formula; symmetry; functional; result
Ni2Hf6CO; C2/m; r²SCAN; "D_calc 12.85 g cm⁻³; nearest-neighbor distance averaged over all atoms 2.339 angstrom; unit-cell parameter a 10.98 angstrom; lattice constant b 3.292 angstrom; c lattice constant 8.699 angstrom; β angle of the conventional unit cell 90.49 deg"
Al4Cu2AsPSe4; C222; r²SCAN; "D_calc 4.207 g cm⁻³; nearest-neighbor distance averaged over all atoms 2.396 angstrom; unit-cell parameter a 5.548 angstrom; lattice constant b 16.84 angstrom; c lattice constant 5.549 angstrom; average distance d_avg from As to the 4 nearest atoms 2.434 angstrom"
AgCu3Si2S2Se4; P1; HSE; "D_calc 4.902 g cm⁻³; nearest-neighbor distance averaged over all atoms 2.274 angstrom; unit-cell parameter a 6.280 angstrom; lattice constant b 6.765 angstrom; c lattice constant 6.763 angstrom; average distance d_avg from Cu to the 4 nearest atoms 2.424 angstrom"
Mn10FeOs; P1; r²SCAN; "D_calc 10.28 g cm⁻³; unit-cell parameter a 4.712 angstrom; lattice constant b 4.977 angstrom; c lattice constant 6.371 angstrom; average distance d_avg from Fe to the 12 nearest atoms 2.474 angstrom; average distance d_avg from Os to the 12 nearest atoms 2.504 angstrom"
CoTi3Zr3S2; P-62m; r²SCAN; "D_calc 6.157 g cm⁻³; nearest-neighbor distance averaged over all atoms 2.581 angstrom; unit-cell parameter a 6.975 angstrom; c lattice constant 3.459 angstrom; average distance d_avg from S to the 9 nearest atoms 2.707 angstrom"
BaLi2SiSTeSe2; Cm; GGA-PBEsol; "D_calc 4.077 g cm⁻³; nearest-neighbor distance averaged over all atoms 2.439 angstrom; unit-cell parameter a 8.379 angstrom; lattice constant b 9.671 angstrom; c lattice constant 6.396 angstrom; β angle of the conventional unit cell 128.7 deg"
Ba2PbBr3I3; P-62m; GGA-PBEsol; "D_calc 6.005 g cm⁻³; nearest-neighbor distance averaged over all atoms 3.289 angstrom; unit-cell parameter a 8.477 angstrom; c lattice constant 4.897 angstrom; average distance d_avg from Ba to the 9 nearest atoms 3.459 angstrom; average distance d_avg from Pb to the 9 nearest atoms 3.282 angstrom"
CrNb2Ba3O9; P-3m1; r²SCAN; "D_calc 6.610 g cm⁻³; nearest-neighbor distance averaged over all atoms 2.180 angstrom; unit-cell parameter a 5.727 angstrom; c lattice constant 7.021 angstrom; average distance d_avg from Nb to the 6 nearest atoms 2.027 angstrom"